Calculated properties

crystal & symmetry & theory & remark & result \\
\hline
BaCoDy2O5 & Pnma, #62 & HSE06 & 4f levels left out & calculated minimum direct band gap 3.85 eV \\
Ag2Hg3S6U & C2/m, #12 & r2SCAN+rVV10 & - & calculated minimum direct band gap 0.46 eV; calculated E_g (with SOC) 0.23 eV \\
AsCl13NbP & Cmc2_1, #36 & HSE06 & - & calculated minimum direct band gap 3.35 eV; calculated E_g (with SOC) 3.32 eV \\
C26H28N6 & P-1, #2 & HSE06 & - & calculated minimum direct band gap 4.51 eV; calculated E_g (with SOC) 4.49 eV \\
half-Heusler PdSbY & - & HSE06 & - & calculated minimum direct band gap 1.32 eV; calculated E_g (with SOC) 0.33 eV; calculated SOC-corrected minimum direct gap 1.12 eV \\
Se4Sn2U & Pbam, #55 & HSE06 & - & calculated minimum direct band gap 1.57 eV \\
C20H10F10 & P-1, #2 & HSE06 & - & calculated minimum direct band gap 2.37 eV; calculated E_g (with SOC) 2.37 eV \\
Rb2MoSe2S & C2/m & HSE06 & - & calculated minimum direct band gap 1.28 eV \\